First-principles data

r²SCAN+rVV10 run on unsupported (010) nanosheet comprising 4 cationic layers of orthorhombic Pca21-Hf0.5Zr0.5O2, polar axis c, Hf and Zr in alternate planes, with 2 H2O taken up on each face per 27 Å² cell (remark: not checked against measurements) finished: in-plane surface stress τ in the direction of the 5.06 Å cell vector (positive in tension) = -0.93 N/m, surface stress τ transverse to the 5.06 Å unit-cell edge (τ > 0 tensile) = -1.39 N/m, shear surface stress abs(f_12) (axis 1 along the 5.06 Å lattice vector) = 0.19 N/m
r²SCAN+rVV10 run on unsupported (100) nanosheet comprising 6 cationic layers of orthorhombic Pca21-ZrO2, polar axis c, with 2 HCl taken up on each face per 26 Å² cell (remark: not checked against measurements) finished: in-plane surface stress τ in the direction of the 5.06 Å cell vector (positive in tension) = -4.49 N/m, surface stress τ transverse to the 5.06 Å unit-cell edge (τ > 0 tensile) = -4.70 N/m, shear surface stress abs(f_12) (axis 1 along the 5.06 Å lattice vector) = 1.36 N/m